Calculated properties

We ran DFT-r2SCAN on a Ga atom (bonded to 5 O at 1.86 to 2.27 Å) in InGaZnO4 in the amorphous phase (defect-free, quenched sample 8) (remark: such values missed their lab check; a learned potential made the glass) and found that its quadrupole coupling C_Q of ⁷¹Ga is -19.4 MHz and its field-gradient asymmetry η is 0.58. We ran DFT-r2SCAN on a Ga atom (bonded to 4 O; 3.34 Å from the defect) at an O vacancy holding one H (charge +1; as H on metal; the missing O was bonded to 3 In; nearest metals In at 2.1 Å, In at 2.1 Å, In at 2.6 Å, In at 3.3 Å and Zn at 3.5 Å) in a-In–Ga–Zn–O with cation ratio In:Ga:Zn = 2:1:2 (remark: such values missed their lab check; a learned potential made the glass) and found that its quadrupole coupling C_Q of ⁷¹Ga is -18.6 MHz and its field-gradient asymmetry η is 0.38. When a Ga atom (bonded to 6 O; to 5 O without the defect; 3.68 Å from the defect) at an O vacancy (charge +2; the missing O was bonded to 3 Ga; nearest metals Ga at 1.7 Å, Ga at 2.0 Å, Ga at 2.0 Å, Ga at 3.0 Å and Ga at 3.5 Å) in amorphous Ga2O3 is calculated with DFT-r2SCAN (remark: such values missed their lab check; a learned potential made the glass; includes a lasting rearrangement of the glass), the quadrupole coupling C_Q of ⁷¹Ga is -24.0 MHz and the field-gradient asymmetry η is 0.40. When a Ga atom (bonded to 4 O; to 5 O without the defect; 2.51 Å from the defect) at an O vacancy (charge +2; the missing O was bonded to 2 In and 1 Ga; nearest metals Ga at 2.5 Å, In at 2.5 Å, In at 2.6 Å, Ga at 2.7 Å and In at 3.4 Å) in amorphous In-Ga mixed oxide with a molar In-to-Ga ratio of 1:1 is calculated with LAK on r2SCAN geometries (remark: such values missed their lab check; a learned potential made the glass), the quadrupole coupling C_Q of ⁷¹Ga is 16.4 MHz. When a Ga atom (bonded to 4 O; to 5 O without the defect; 2.36 Å from the defect) at an O vacancy (charge +2; the missing O was bonded to 1 In, 2 Ga and 1 Zn; nearest metals Ga at 2.4 Å, Zn at 2.5 Å, In at 2.5 Å, Ga at 2.8 Å and Ga at 3.6 Å) in a-In–Ga–Zn–O with cation ratio In:Ga:Zn = 1:2:1 is calculated with HSE06 on r2SCAN geometries (remark: such values missed their lab check; a learned potential made the glass), the quadrupole coupling C_Q of ⁷¹Ga is 15.2 MHz. We ran LAK on r2SCAN geometries on a Ga atom (bonded to 5 O; to 4 O without the defect; 3.64 Å from the defect) at an O vacancy holding one H (charge +1; as H on metal; the missing O was bonded to 1 In, 2 Ga and 1 Zn; nearest metals Ga at 2.0 Å, Ga at 2.2 Å, Zn at 2.2 Å, In at 2.6 Å and Ga at 2.9 Å) in a-In–Ga–Zn–O with cation ratio In:Ga:Zn = 2:3:1 (remark: such values missed their lab check; a learned potential made the glass; includes a lasting rearrangement of the glass) and found that its quadrupole coupling C_Q of ⁷¹Ga is 18.0 MHz.